[HSE06 hybrid DFT] C vacancy near the 4H-SiC/nitrided SiO₂ interface, polar faces, 3.2 Å into the 4H-SiC from interface 2, the C face, (000-1), of 4H-SiC against nitrided SiO2, at a site bonded to 4 Si (remark: one site in one model; includes a wider rearrangement of the stack; involves a charge that breaks a bond of the interface's own; this method missed its lab check): trap energy ET − EV for the -1/-2 transition, with EV of 4H-SiC = 3.11 eV, energy of the 4H-SiC CBM above the -1/-2 transition level = 0.03 eV, -1/-2 trap level above the valence band edge of amorphous SiO₂ = 5.41 eV, conduction band minimum of amorphous SiO₂ minus the (-1/-2) charge transition level = 2.06 eV